{"compound": "polar orthorhombic (Pca21) HfO2 with Gd on 12.5% of the cation sites and F on 6.25% of the anion sites", "system": "stress-free, one quasi-random Hf28Gd4O60F4 cell, uniform polarization reversal with the polar and spacer layers swapping roles", "method": "r²SCAN+rVV10", "remark": "this method missed its lab check; another path to the same state is lower; real films switch at far lower fields", "ideal coercive field from the steepest point of the switching energy profile, forward [MV/cm]": 19.8, "intrinsic switching field from the maximum slope of the energy path, backward [MV/cm]": 9.1}
{"compound": "Hf0.5Zr0.5O2 in the polar orthorhombic phase (space group Pca2_1, No. 29) with uncompensated V_O on 1.56% of O sites", "system": "(111) film, +2% biaxial strain, Hf16Zr16O63 SQS cell, homogeneous polarization switching via the tetragonal phase", "method": "r2SCAN meta-GGA", "remark": "the same calculation in r2SCAN+rVV10 missed its lab check; real films switch at far lower fields", "ideal coercive field from the steepest point of the switching energy profile, forward [MV/cm]": 10.1, "intrinsic switching field from the maximum slope of the energy path, backward [MV/cm]": 10.0}
{"compound": "cation-codoped polar orthorhombic Hf0.5Zr0.5O2 containing Mg (6.25% of cation sites) and Nb (12.5% of cation sites)", "system": "zero stress, single Hf13Zr13Nb4Mg2O64 SQS, homogeneous polarization switching via Pbcm, O ions crossing the cation planes", "method": "DFT-LDA", "remark": "the same calculation in r2SCAN+rVV10 missed its lab check; real films switch at far lower fields", "ideal coercive field from the steepest point of the switching energy profile, forward [MV/cm]": 15.7, "intrinsic switching field from the maximum slope of the energy path, backward [MV/cm]": 16.8}
{"compound": "cation-codoped polar orthorhombic HfO2 containing Sr (6.25% of cation sites) and Nb (12.5% of cation sites)", "system": "σ = 0, one Hf26Nb4Sr2O64 SQS supercell, coherent polarization reversal with polar/spacer layer exchange", "method": "r2SCAN meta-GGA", "remark": "the same calculation in r2SCAN+rVV10 missed its lab check; real films switch at far lower fields", "ideal coercive field from the steepest point of the switching energy profile, forward [MV/cm]": 7.8, "intrinsic switching field from the maximum slope of the energy path, backward [MV/cm]": 12.6}
{"compound": "polar orthorhombic (Pca21) ZrO2 with Nd on 6.25% of the cation sites and compensating vacancies on 1.56% of the O sites", "system": "(111) film at 0% biaxial strain, one quasi-random Zr30Nd2O63 cell, uniform polarization reversal with oxygen crossing the cation planes, through Pbcm", "method": "DFT (PBEsol)", "remark": "the same calculation in r2SCAN+rVV10 missed its lab check; real films switch at far lower fields", "ideal coercive field from the steepest point of the switching energy profile, forward [MV/cm]": 15.4, "intrinsic switching field from the maximum slope of the energy path, backward [MV/cm]": 14.6}
{"compound": "polar o-Hf0.5Zr0.5O2 with 12.5% of the cations replaced by Sc and 3.12% of the O sites left vacant as compensation", "system": "(001) thin film, in-plane biaxial strain 0%, one Hf14Zr14Sc4O62 quasirandom supercell, homogeneous ferroelectric switching along the Pbcm path in which O²⁻ penetrates the cation planes", "method": "r²SCAN+rVV10", "remark": "this method missed its lab check; real films switch at far lower fields", "ideal coercive field from the steepest point of the switching energy profile, forward [MV/cm]": 19.0, "intrinsic switching field from the maximum slope of the energy path, backward [MV/cm]": 19.9}
{"compound": "polar Pca2₁ phase of HfO2 with 6.25 cat.% Ti", "system": "(001) thin film, in-plane biaxial strain 0%, one Hf30Ti2O64 quasirandom supercell, homogeneous ferroelectric switching along the Pbcm path in which O²⁻ penetrates the cation planes", "method": "DFT-LDA", "remark": "the same calculation in r2SCAN+rVV10 missed its lab check; real films switch at far lower fields", "ideal coercive field from the steepest point of the switching energy profile, forward [MV/cm]": 18.3, "intrinsic switching field from the maximum slope of the energy path, backward [MV/cm]": 18.3}
{"compound": "Li-P co-doped wurtzite AlN with 8.33% Li and 8.33% P on the cation sites", "system": "zero external stress, single Al40Li4P4N48 SQS cell, concerted ferroelectric switching via layered hexagonal geometry", "method": "r²SCAN+rVV10", "remark": "this method missed its lab check; real films switch at far lower fields", "ideal coercive field from the steepest point of the switching energy profile, forward [MV/cm]": 23.4, "intrinsic switching field from the maximum slope of the energy path, backward [MV/cm]": 22.7}
{"compound": "polar orthorhombic (Pca21) HfO2 with Sc on 3.12% of the cation sites and H on 1.56% of the anion sites", "system": "stress-free, one quasi-random Hf31ScO63H cell, uniform polarization reversal through the tetragonal structure", "method": "r²SCAN+rVV10", "remark": "this method missed its lab check; real films switch at far lower fields", "ideal coercive field from the steepest point of the switching energy profile, forward [MV/cm]": 19.0, "intrinsic switching field from the maximum slope of the energy path, backward [MV/cm]": 18.4}
{"compound": "polar o-ZrO2 with 6.25% of the cations replaced by Er and 1.56% of the O sites left vacant as compensation", "system": "(111) thin film, in-plane biaxial strain -2%, one Zr30Er2O63 quasirandom supercell, homogeneous ferroelectric switching along the Pbcm path in which O²⁻ penetrates the cation planes", "method": "DFT-LDA", "remark": "the same calculation in r2SCAN+rVV10 missed its lab check; real films switch at far lower fields", "ideal coercive field from the steepest point of the switching energy profile, forward [MV/cm]": 14.8, "intrinsic switching field from the maximum slope of the energy path, backward [MV/cm]": 13.4}
{"compound": "polar orthorhombic (Pca21) Hf0.5Zr0.5O2 with Mg on 6.25% of the cation sites and compensating vacancies on 3.12% of the O sites", "system": "(001) film at -2% biaxial strain, one quasi-random Hf15Zr15Mg2O62 cell, uniform polarization reversal through the tetragonal structure", "method": "DFT-LDA", "remark": "the same calculation in r2SCAN+rVV10 missed its lab check; real films switch at far lower fields", "ideal coercive field from the steepest point of the switching energy profile, forward [MV/cm]": 7.3, "intrinsic switching field from the maximum slope of the energy path, backward [MV/cm]": 6.5}
{"compound": "cation-codoped polar orthorhombic Hf0.5Zr0.5O2 containing Al (6.25% of cation sites) and Ta (6.25% of cation sites)", "system": "(001) thin film, in-plane biaxial strain 0%, one Hf14Zr14Al2Ta2O64 quasirandom supercell, homogeneous ferroelectric switching along the Pbcm path in which O²⁻ penetrates the cation planes", "method": "r²SCAN+rVV10", "remark": "this method missed its lab check; real films switch at far lower fields", "ideal coercive field from the steepest point of the switching energy profile, forward [MV/cm]": 15.4, "intrinsic switching field from the maximum slope of the energy path, backward [MV/cm]": 16.4}
{"compound": "polar orthorhombic (Pca21) Hf0.5Zr0.5O2 with La on 6.25% of the cation sites and Cl on 3.12% of the anion sites", "system": "stress-free, one quasi-random Hf15Zr15La2O62Cl2 cell, uniform polarization reversal through the tetragonal structure", "method": "DFT-LDA", "remark": "the same calculation in r2SCAN+rVV10 missed its lab check; the tetragonal structure is distorted; real films switch at far lower fields", "ideal coercive field from the steepest point of the switching energy profile, forward [MV/cm]": 19.0, "intrinsic switching field from the maximum slope of the energy path, backward [MV/cm]": 15.0}
{"compound": "wurtzite AlN with Hf on 6.25% of the cation sites and compensating vacancies on 2.08% of the cation sites", "system": "(0001) film at -2% biaxial strain, one quasi-random Al44Hf3N48 cell, uniform polarization reversal through the layered hexagonal structure", "method": "DFT (PBEsol)", "remark": "the same calculation in r2SCAN+rVV10 missed its lab check; real films switch at far lower fields", "ideal coercive field from the steepest point of the switching energy profile, forward [MV/cm]": 36.3, "intrinsic switching field from the maximum slope of the energy path, backward [MV/cm]": 36.2}
{"compound": "polar o-Hf0.75Zr0.25O2 with 3.12% of the cations replaced by Mg and 1.56% of the O sites left vacant as compensation", "system": "zero pressure, single Hf23Zr8MgO63 SQS realization, uniform (no nucleation or domain walls) switching through the tetragonal phase", "method": "DFT-LDA", "remark": "the same calculation in r2SCAN+rVV10 missed its lab check; real films switch at far lower fields", "ideal coercive field from the steepest point of the switching energy profile, forward [MV/cm]": 13.1, "intrinsic switching field from the maximum slope of the energy path, backward [MV/cm]": 12.0}
{"compound": "polar o-ZrO2 with 6.25% of the cations replaced by La and 1.56% of the O sites left vacant as compensation", "system": "(001) thin film, in-plane biaxial strain -2%, one Zr30La2O63 quasirandom supercell, homogeneous ferroelectric switching along the Pbcm path in which O²⁻ penetrates the cation planes", "method": "DFT (PBEsol)", "remark": "the same calculation in r2SCAN+rVV10 missed its lab check; real films switch at far lower fields", "ideal coercive field from the steepest point of the switching energy profile, forward [MV/cm]": 15.5, "intrinsic switching field from the maximum slope of the energy path, backward [MV/cm]": 13.8}